DFT results

[DFT-r2SCAN] trigonal Nb2W6Mn (space group P-3m1, No. 164), (10-10) face: surface energy = 3.25 J/m²
[r2SCAN+rVV10] cubic Th4AgAs3 (space group Pm-3m, No. 221), (100) face: surface energy = 1.07 J/m²
[DFT-r2SCAN] orthorhombic HfSnSe3 (space group Pnma, No. 62), (102) face: surface energy = 0.12 J/m²
[r2SCAN+U] LiNbO3-type NiTiO3, (11-23) face: surface energy = 1.66 J/m²
[r2SCAN+rVV10] tetragonal CsRbCu4F12 (space group I-4m2, No. 119), (110) face: surface energy = 0.63 J/m²
[DFT-r2SCAN] orthorhombic CdV2O6 (space group Pbcn, No. 60), (110) face: surface energy = 0.67 J/m²
[DFT-r2SCAN] trigonal MnNi2Ga3 (space group P-3m1, No. 164), (0001) face: surface energy = 1.16 J/m²
[r2SCAN+U+rVV10] tetragonal NaCu2VO4 (space group I-42m, No. 121), (001) face: surface energy = 0.74 J/m²